Computed values

Within r2SCAN+U, BaCr(AsO4)2 (C2/m) (at 600 K) is found to have a κ_L along a of 1.5 W/m-K, a κ_L,b of 2.1 W/m-K and a lattice thermal conductivity along the c axis of 1.0 W/m-K.
Within DFT-r2SCAN, Sr2AgAuO4 (C2/m, #12) (T/K = 300) is found to have a lattice thermal conductivity (k_L) of 6.0 W/m-K, a lattice thermal conductivity without isotope scattering of 6.0 W/m-K, a phonon thermal conductivity for a grain size of 100 nm of 4.2 W/m-K, a thermal diffusivity of the lattice of 2.6 mm²/s, an isochoric heat capacity Cv of 2.27 MJ/(m³ K) and a heat-capacity-weighted anharmonic phonon linewidth as a percentage of frequency of 2.2.
Within DFT-r2SCAN, CuMg14AlO16 (Pmmm, #47) (T/K = 300) is found to have a lattice thermal conductivity (k_L) of 11 W/m-K, a lattice thermal conductivity without isotope scattering of 11 W/m-K, a phonon thermal conductivity for a grain size of 100 nm of 6.7 W/m-K, a thermal diffusivity of the lattice of 3.3 mm²/s, an isochoric heat capacity Cv of 3.32 MJ/(m³ K) and a heat-capacity-weighted anharmonic phonon linewidth as a percentage of frequency of 2.8.
Within DFT-r2SCAN, GdP5 (P2_1/m, #11) (T/K = 600) is found to have a lattice thermal conductivity (k_L) of 3.4 W/m-K, a lattice thermal conductivity without isotope scattering of 3.4 W/m-K, a phonon thermal conductivity for a grain size of 100 nm of 2.3 W/m-K, a thermal diffusivity of the lattice of 1.8 mm²/s, an isochoric heat capacity Cv of 1.91 MJ/(m³ K) and a heat-capacity-weighted anharmonic phonon linewidth as a percentage of frequency of 2.3.